Computed values

[N12] TaNbAsP in Cc, substitutional germanium impurity at the arsenic site (site 1 of 2), 1 in 8: ΔE_sub = 0.92 eV
[r2SCAN] PtCu3 in Pm-3m, substitutional silver impurity at the platinum site, 1 in 8: DOS near EF (about ±0.4 eV) = 0.374 states/eV per atom